1. BaY2Si2O7F2 (P-1): PBEsol, at the ground state's structure estimated energy separation from the Ce³⁺ 5d state to the conduction band minimum 0.78 eV
2. BaCa$_3$Pb$_2$O$_8$(011) surface (Pm, monoclinic): r²SCAN surface energy σ 1.0 J/m^2
3. Li$_2$CeP$_2$ (P$\bar{3}$m1, trigonal): DD-r2SCANH with spin-orbit coupling lowest direct band-to-band transition energy minus band gap in DD-r2SCANH 0.10 eV
4. Cu$_3$Be(102) surface (P4/mmm, tetragonal): PET-MAD, on structures that it relaxed and DFT didn't (remark: on (102), O next to Be, H to Cu) energy barrier for dissociating gaseous H$_2$O on the surface from a machine learning force field (MLFF), with structures optimised by the same model 0.09 eV, MLIP activation barrier E$_a$ for dissociation of adsorbed H$_2$O at MLIP-optimized geometries 0.61 eV, transition-state energy for H$_2$O dissociation (MLIP energies and geometries) 0.09 eV
5. scheelite-type AgTcO$_4$: a search for surface states (r2SCAN) (remark: may differ on a face or cut of like energy) calculated extension of empty surface states into the gap from the conduction band edge 0.00 eV, calculated in-gap extent of occupied surface states above the bulk VBM 0.06 eV, calculated total in-gap energy width of surface states 0.06 eV
6. Cs$_3$AgTe$_2$ (R$\bar{3}$c, rhombohedral): HSE calculated energy band gap 2.7 eV
7. LaAu$_2$Zn$_4$ (P4$_2$/mnm, tetragonal): r²SCAN ρ$_{calc}$ 10.16 g cm⁻³, energy above the lowest-energy combination of other phases 15 meV/atom, crystal binding energy relative to isolated atoms 2.84 eV/atom, DOS(E$_F$) 0.29 per eV per atom
8. Ti$_3$CrCo$_2$ (Cmmm, orthorhombic), no spin: r2SCAN+rVV10 ΔE$_f$ -0.2 eV/atom
9. Ti3TaC2 (R-3m), (0001) surface: r²SCAN surface energy σ 2.0 J/m^2
10. Tl$_2$PbZrS$_4$(310) surface (C2/c, monoclinic): r²SCAN surface energy σ 0.3 J/m^2
11. Th2S3-type Ti2O3 (Pnma): r2SCAN+U ρ$_{calc}$ 5.17 g cm⁻³, energy above the lowest-energy combination of other phases 63 meV/atom; vs measured: Ti2O3 (R-3c): density 4.574 g/cm³ (X-ray)
12. Ga$_2$Al$_3$O$_8$ (C2/m, monoclinic): r²SCAN bulk elastic modulus 192 GPa